First-principles data

r²SCAN+rVV10 predicts that the (001) surface plane of tetragonal Sr5Sn2Bi in I4/mcm has a γ_surf of 0.62 J m⁻².

DFT (r2SCAN) gives the (20-21) surface of Nb4GaC3 in P63/mmc a γ_surf of 2.40 J m⁻².

DFT (r2SCAN) predicts that the (10-12) surface of LaNiSb in P63/mmc (no spin) has a γ_surf of 0.88 J m⁻².

r²SCAN+rVV10 gives the (111) surface of In2SnSe in I-42d a γ_surf of 0.58 J m⁻².

DFT (r2SCAN) gives the (001) surface of CuZn2AlS4 in I-42m a γ_surf of 0.77 J m⁻².

vdW-DF-cx gives the (001) surface of Ta2Se in P4/nmm a γ_surf of 0.28 J m⁻².

DFT (r2SCAN) predicts that the (001) surface plane of triclinic Cu8Sn3TaS12 in P1 has a γ_surf of 0.08 J m⁻².

DFT (r2SCAN) gives the (01-11) surface plane of trigonal Pt2ZnIn2 in P-3m1 a γ_surf of 1.09 J m⁻².

DFT (r2SCAN) predicts that the (10-14) surface plane of rhombohedral CrB2 in R-3m has a γ_surf of 2.43 J m⁻².

DFT (r2SCAN) gives the (10-1) surface of FeRh6In3 in P21/m a γ_surf of 1.65 J m⁻².

DFT (r2SCAN) gives the (10-11) surface plane of trigonal CaAl2Si2 in P-3m1 a γ_surf of 0.69 J m⁻².

r²SCAN+rVV10 gives the (01-18) surface of Ca3SnSe4 in R-3m a γ_surf of 0.48 J m⁻².

DFT (r2SCAN) gives the (20-21) surface plane of hexagonal Hf6PtSn2 in P-62m a γ_surf of 1.86 J m⁻².

DFT (r2SCAN) predicts that the (20-21) surface of HfSe in P-6m2 has a γ_surf of 1.61 J m⁻².

r²SCAN+rVV10 predicts that the (110) surface plane of tetragonal Ag4SnSe5 in I4/m has a γ_surf of 0.57 J m⁻².

DFT (r2SCAN) gives the (11-20) surface plane of hexagonal Zr5Ge3C in P6_3/mcm a γ_surf of 1.88 J m⁻².

DFT (PBEsol) gives the (0001) surface plane of D019 Ni3Sn (spin polarisation off) a γ_surf of 1.68 J m⁻².

DFT (r2SCAN) predicts that the (11-1) surface plane of monoclinic SnV4O12 in C2 (remark: may be polar) has a γ_surf of 0.56 J m⁻².

r²SCAN+rVV10 gives the (100) surface plane of tetragonal TiTa4Nb4 in I4/mmm a γ_surf of 2.60 J m⁻².

DFT (r2SCAN) gives the (211) surface plane of orthorhombic TiSn15O32 in Fmmm a γ_surf of 1.68 J m⁻².

r²SCAN+rVV10 predicts that the (311) surface plane of cubic NaNdPt4 in F-43m has a γ_surf of 1.75 J m⁻².

r²SCAN+rVV10 predicts that the (102) surface plane of tetragonal CuHg2InS4 in I-4 has a γ_surf of 0.53 J m⁻².

DFT (r2SCAN) predicts that the (023) surface plane of orthorhombic Ti4CN2 in Cmcm has a γ_surf of 2.08 J m⁻².

DFT (r2SCAN) gives the (201) surface plane of orthorhombic ScMnGe in Pnma a γ_surf of 1.60 J m⁻².